Computed values

optB88-vdW//rev-vdW-DF2 predicts that CCHCHCHCHO* dissociation to CCHCHCHCO* + H* at the (211) surface of rhodium (remark: not checked against measurements) has a reaction energy (each species adsorbed separately) of -0.28 eV.
RPBE//r²SCAN+rVV10 gives the reaction Cl* + H* → HCl(g) (recombinative desorption) at neighbouring atoms of two dimers in one row (Ge-Cl and Ge-H) on otherwise H-covered Si(001)-2×1, with its top three layers of Ge (2.36 nm² supercell) (remark: not checked against measurements) a reaction energy (to the separated products) of 1.63 eV, a reaction energy (to the adsorbed products, before desorption) of 1.44 eV and a desorption energy of the gaseous product of 0.20 eV.
optB88-vdW//rev-vdW-DF2 gives Mo(NH)(CO)₂* → Mo(NH)(CO)* + CO* on the Mo/N-terminated β-Mo₂N(001) surface (remark: this method puts whole depositions too far uphill) a reaction energy (each species adsorbed separately) of 0.04 eV.
rev-vdW-DF2 gives the surface reaction MoCl₄(ads) + SiH₃(ads) → MoCl₃(ads) + SiH₃Cl(ads) on Mo(110) (remark: this method puts whole depositions too far uphill) a reaction energy (each species adsorbed separately) of 1.22 eV.
rev-vdW-DF2 gives the reaction cyclo[CH2CH2CH2CH2CHCH]* → cyclo[CH2CH2CH2CHCHCH]* + H* on Al-terminated RuAl(100) (remark: not checked against measurements) a reaction energy (each species adsorbed separately) of -0.08 eV.
optB88-vdW//rev-vdW-DF2 gives the reaction CH2CH* + O* → C2H2* + OH* on Ru(10-11) (remark: not checked against measurements) a reaction energy (each species adsorbed separately) of -0.01 eV.
r²SCAN+rVV10//rev-vdW-DF2 gives the elementary step SiHF* → SiF* + H* on the Si-terminated (011) surface of IrSi (axes b < a < c) (remark: not checked against measurements) a reaction energy (each species adsorbed separately) of 0.07 eV.
rev-vdW-DF2 gives BCl₃* dissociation to BCl₂* + Cl* at the (111) surface of copper (remark: not checked against measurements) a reaction energy (each species adsorbed separately) of -0.26 eV.
r²SCAN+rVV10//rev-vdW-DF2 gives cyclo[C(CCH₂)CCCHCH]* → CH₂CC(C)CHCHC* on the Ni/Si-terminated (111) surface of NiSi (remark: not checked against measurements) a reaction energy (each species adsorbed separately) of 1.13 eV.
RPBE//rev-vdW-DF2 gives the decomposition step of surface-bound cyclic C(CH₂)CHCHCHCH to cyclic C(CH)CHCHCHCH plus adsorbed H on Ir(211) (remark: not checked against measurements) a reaction energy (each species adsorbed separately) of 0.29 eV.
optB88-vdW//r²SCAN+rVV10 gives the reaction O-H* + Hf(NMe2)4 → O-Hf(NMe2)3* + HNMe2 (Hf(NMe2)4 = tetrakis(dimethylamido)hafnium) at a full inhibitor layer of hexafluoroacetylacetone (enol) (bound by Hhfac + OH* → C5HO2F6* + H2O; 2.5 per nm²) on amorphous HfO2 with 6.7 OH per nm² (1.19 nm² cell) (remark: not checked against measurements; a surface atom is drawn up, over an unknown barrier; one patch of a glass that a learned potential made) a reaction energy (from the separated reactants to the adsorbed products) of 0.50 eV and a reaction energy (from the separated reactants to the separated products) of 0.32 eV.
r²SCAN+rVV10 gives the etch step (*Si)2(*SiF)SiF → (*Si)2SiF2 + *Si (F moving from its neighbour; once the site has reacted with 1 F2) on clean Si(100) p(2×2) with asymmetric dimers (1.18 nm² supercell) (remark: not checked against measurements) a reaction energy of 1.54 eV.
HSE06-D3(BJ)//r²SCAN+rVV10 gives the reaction Cl* + H* → HCl(g) (recombinative desorption) at neighbouring atoms of two dimers in one row (Si-Cl and Si-H) on Si(001)-(2×1):H with one Sb atom immediately below the reaction site, which is itself not part of the H coverage (2.36 nm² supercell) (remark: not checked against measurements) a reaction energy (to the adsorbed products, before desorption) of 1.82 eV.
RPBE//rev-vdW-DF2 gives the reaction Ni(CH2CHCH)* → Ni* + CH2CHCH* on Al/Ni-terminated NiAl(110) (remark: this method puts whole depositions too far uphill) a reaction energy (each species adsorbed separately) of 0.56 eV.
PBE0-D3(BJ) on r²SCAN+rVV10 geometries predicts that the reaction Si-O + HCl → Si-Cl + H-O of one molecule with one Si-O bond in H-free a-SiO_xC_y with 9 at.% C (cell composition Si₄₂C₁₀O₆₄) (at one 1.68 Å bond selected for a low product energy, attacked Si coordinated by 3 O and 1 C, leaving O by 2 Si, Si–O–Si angle 125°) (remark: the same calculation in r2SCAN+rVV10 missed its lab check on reaction energies; the glass is a bond-switching model) has a reaction energy (from the free gas and the empty glass, negative if favourable) of -1.18 eV.
rev-vdW-DF2//r²SCAN+rVV10 predicts that the reaction MoCl5 → MoCl4* + Cl* at a full inhibitor layer of acetic acid (bound by AcOH + OH* → C2H3O2* + H2O; 4.5 per nm²) on hydroxylated monoclinic ZrO2(-111), with 4.5 bridging OH per nm² (1.33 nm² cell) (remark: not checked against measurements; a surface atom is drawn up, over an unknown barrier; other bonds change too) has a reaction energy (from the separated reactants to the adsorbed products) of -1.17 eV.